Simulation summary

orthorhombic Bi2Ge2S5(100) surface (Pnma) by r²SCAN+rVV10 => E_vac − E_VBM 5.31 eV
tetragonal CuHg2GaS4(001) surface (I-42m) by r2SCAN => E_vac − E_VBM 5.08 eV
orthorhombic Bi2TeSe2(100) surface (Pnma) by r²SCAN+rVV10 => E_vac − E_VBM 5.50 eV
monoclinic BiInS(100) surface (C2/m) by r²SCAN+rVV10 => E_vac − E_VBM 4.90 eV
trigonal YOF(0001) surface by r2SCAN => E_vac − E_VBM 6.73 eV
monoclinic Mg(IO3)2·H2O(011) surface (P21/c) by r2SCAN => E_vac − E_VBM 6.98 eV
orthorhombic K2InSb(110) surface (Pbcm) by r2SCAN => E_vac − E_VBM 2.36 eV
tetragonal Li2EuSiTe4(100) surface (I-42m) by r2SCAN => E_vac − E_VBM 4.68 eV